[r2SCAN meta-GGA] Ca2Hg3CdO6 (space group C2/m): cell volume per atom = 16.9 Å³ per atom
[r2SCAN meta-GGA] LaY2Al3O9 (space group #62): mean specific surface energy of the Wulff polyhedron = 1.57 J/m^2, Wulff area fraction of the main facet family = 54 %, equilibrium morphology flatness = 1, elongation of the Wulff shape = 1.03, Wulff crystal sphericity = 0.94, formation energy of a 5 nm nanoparticle = -3.475 eV per atom
[r2SCAN+rVV10] ordered GeSe0.875S0.125 (space group #2), (001) face: E_vac − E_CBM (semilocal DFT) = 3.80 eV, IE (semilocal DFT) = 4.89 eV
[r2SCAN+rVV10] ordered Mg0.5Cd0.5Se (space group #122): modulus of elasticity in shear = 16 GPa, Young's modulus = 43 GPa
[HSE06 hybrid DFT] LiZnGaSi3S3 (space group P2/m): calculated energy gap = 1.12 eV
[r2SCAN meta-GGA] ReIrAl3 (space group I41/amd): D_calc = 11.00 g/cc, decomposition energy (negative if stable) = 71 meV atom⁻¹, atomisation energy per atom = 5.66 eV per atom, density of states at the Fermi level = 0.28 per eV per atom
[r2SCAN meta-GGA] CoNi2Zn (space group #123): modulus of elasticity in shear = 55 GPa, Young's modulus = 151 GPa
[band alignment in G0W0 (on r2SCAN's bands)] Cs7MgTe5F23 (space group #2), (010) face (remark: from the mean of two faces 1.5 eV apart): G₀W₀ ionization energy (IE) of the lowest-energy facet = 5.82 eV, G0W0 electron affinity = 1.03 eV
[r2SCAN+rVV10] HgZnBe2Te4 (space group I-4): cell volume per atom = 26.4 Å³ per atom
[r2SCAN+rVV10] CsInS2 (space group #5): calculated lowest direct bandgap = 2.52 eV
[r2SCAN+rVV10] Sr2LaO3 (space group I4/mmm): surface energy of the most stable facet and termination = 0.57 J/m^2, work function of the most stable termination of the lowest-energy surface = 3.13 eV
[r2SCAN meta-GGA] Hf2Nb4Ge6Sb5Te (space group #99): modulus of elasticity in shear = 78 GPa, Young's modulus = 190 GPa
[r2SCAN meta-GGA] Mo2SiSe4S2 (space group #7): calculated lowest direct bandgap = 1.28 eV
[r2SCAN meta-GGA] WRe (space group #131): cell volume per atom = 15.4 Å³ per atom
[r2SCANh] KNaCuP (space group Pmma): calculated energy gap = 1.26 eV
[the study of a molecule's splitting in DFT (r2SCAN, on a path from the gas that only a learned potential relaxed)] Y5Ge3 (space group #193), (0001) face (remark: on (0001)): energy barrier for dissociating gaseous H2 on the surface (r²SCAN) = 0 eV
[HSE06 with spin-orbit coupling] BiOTe2 (space group #5): calculated energy gap = 0.97 eV
[r2SCAN meta-GGA] Mn2Co8Ir10B (space group #187), (0001) face: γ_surf = 1.65 J/m^2
[r2SCAN meta-GGA] Ni9Pt (space group #83): highest magnetic moment on any atom = 0.88 Bohr magnetons, magnetization = 0.75 T, modulus of the electron spin polarization P(EF) = 76 %, energetic preference for ferromagnetism over the lowest-lying alternative ordering = 71 meV per magnetic atom
[r2SCAN meta-GGA] Ta3Au4 (space group I4/mmm), (001) surface: γ_surf = 1.16 J/m^2
[r2SCAN meta-GGA] Heusler TmAu2In (space group Fm-3m): formation enthalpy = -0.78 eV per atom
[r2SCAN meta-GGA] GeV16S24 (space group #2): D_calc = 3.81 g/cc, decomposition energy (negative if stable) = 29 meV atom⁻¹, atomisation energy per atom = 4.84 eV per atom
[r2SCAN+rVV10] RbNaBa5Sc4Sn4 (space group #107): mean specific surface energy of the Wulff polyhedron = 0.36 J/m^2, Wulff area fraction of the main facet family = 62 %, equilibrium morphology flatness = 3.23, elongation of the Wulff shape = 1, Wulff crystal sphericity = 0.73, formation energy of a 5 nm nanoparticle = -0.406 eV per atom
[r2SCAN+D4] Y2Te3 (space group C2/m): formation enthalpy = -1.65 eV per atom